DFT results

With PBE, we obtain for the neutral Mn vacancy (VMn) (4-fold site) in Mn2CoCuSb2 (#160) (supercell size: 24 atoms, reference: pure elements) a formation energy of 0.18 eV.